{"compound": "monoclinic Al2GeMgN4", "space_group": "Pc, monoclinic", "method": "DFT-r2SCAN", "V/N [Å³ per atom]": 11.0}